compound, space group, theory, remark, calculated minimum direct band gap [eV]
Ba2SmTaO6, C2/m, r²SCAN, 4f levels left out, 4.16